With N12, we obtain for the LiBa2AgP2 (11-20) surface (space group P-6m2) (6.7 Å film) (remark: doubtful: it includes the strain energy of another functional's geometry) a surface energy of 0.7 J/m^2.
Calculations on the Si_C defect (5-fold site) in CsNaC2 (space group Pbcm) (1 in 16) with GGA-PBEsol yield a substitution energy of 1.2 eV.
Calculations on a (001)-oriented surface of westerveldite (iron arsenide) (5.9 Å film) with HSEsol (remark: not the ground state) yield a DOS within ~0.2 eV of EF of 0.198 states/eV per atom, a spin polarization ratio near the Fermi energy of -22.37 % and a largest atomic spin magnetic moment of 2.938 Bohr magnetons.
Calculations on a (10-11)-oriented film of Mg8Ag6Sn (about 13 Å thick (on the ordered crystal's own axes)) with HSE12s yield an electron work function of 4.0 eV.
Calculations on the W2RuPt (100) surface (space group I4/mmm) (7.8 Å film) with rev-vdW-DF2 yield a theoretical band-gap energy of 0.0 eV.
With optB88-vdW, we obtain for the Li_Ga defect in Ti6Ga2As (space group P-62m) (25% Li) a DOS within ~0.4 eV of EF of 1.077 states/eV per atom.
With PBEsol+DMFT, we obtain for the (100) surface of La2Pd2Cu (space group Immm) (6.8 Å film) a maximum long-time d-shell magnetic moment in the paramagnetic phase of 0.023 Bohr magnetons, a largest instantaneous d-shell magnetic moment of 0.736 Bohr magnetons and a QP mass enhancement of 1.004.
With r²SCAN, we obtain for the Cr_Mn defect (3-fold site) in Mn3ZnC2 (space group P63/mmc) (1 in 24) an a-axis length of 2.897 Å, a c of 17.34 Å, a mean distance between the dopant and its 3 nearest neighbours of 1.925 Å and a change in average atomic volume of 0.352 %.
Calculations on NbMoSe4 (space group C2/m) with r2SCAN+D3(BJ) yield a mean bond length at the Nb site for 6-fold coordination of 2.577 Å.
Calculations on the Li_Mg defect in Mg2Sc3Cu (space group P4/mmm) (1 in 8) with r2SCAN+SOC (remark: doubtful: it includes the strain energy of another functional's geometry) yield a substitution energy of 0.6 eV.
Calculations on zinc on the boron site (site 1 of 2) in β-SnB4O7 (1 in 16) with GGA-PBEsol (remark: doubtful: the cell isn't fully relaxed) yield a total spin magnetic moment of the cell of 0.559 Bohr magnetons and a largest atomic spin magnetic moment of 0.075 Bohr magnetons.
With PBEsol+DMFT, we obtain for Co3Ni5 (space group Cmmm) a maximum long-time d-shell magnetic moment in the paramagnetic phase of 1.244 Bohr magnetons, a largest instantaneous d-shell magnetic moment of 1.743 Bohr magnetons and a QP mass enhancement of 2.667.